DFT results

Formula, Symmetry, Case, Method, Remark, Result
KAlSe2, I4/mcm, -2.4% biaxial strain parallel to (001), HLE17, -, median ħω of optical transitions 6.970 eV
KAg2PSe4, I222, constrained to the KAu2PSe4 lattice, DFT-PBEsol, -, hole eff. mass (directional harmonic avg.) 0.349 m_e
CrTa2NbN4, R3m, -, MACE-MPA-0 (machine-learned potential), -, heat of formation -0.82 eV atom⁻¹
Pb2CdSnTe4, R3m, -, DFT (LDA), doubtful: the gap is so narrow that the bands may be inverted, hole eff. mass (directional harmonic avg.) 0.290 m_e
KLuTe2, R-3m, -, DFT (r2SCAN), -, ΘD (elastic) 193.4 K
Mn3Fe2Ni, I4/mmm, -, DFT (r2SCAN), -, magnetic moment 1.84 Bohr magnetons per atom
Ir3CuAl6, P3m1, constrained to the Ni3CuAl6 lattice, DFT (r2SCAN), -, DOS within ~0.2 eV of EF 0.355 states/eV per atom
V6RuCo, Pm-3, "[001] axis strained by +1%, remaining dimensions unchanged", PET-OMat-S (machine-learned potential), -, elastic strain energy 1.486 meV/atom; tension-positive uniaxial stress 3.622 GPa
Zr3Ir2PdAl3, P-62m, constrained to the Zr3Co2PdAl3 lattice, WC, -, DOS within ~0.2 eV of EF 0.404 states/eV per atom
Sc2AsBi, P4/mmm, -, DFT (LDA), -, DOS within ~0.2 eV of EF 0.155 states/eV per atom; average electron speed at the Fermi level 5.858 10⁵ m/s
A15 Cr3Rh, -, -0.5% biaxial strain parallel to (001), DFT (LDA), -, DOS within ~0.2 eV of EF 1.625 states/eV per atom
Li2MnCl4, I-4, 120° magnetic spiral, hybrid DFT (HSE06), -, magnetic moment 0.00 Bohr magnetons per atom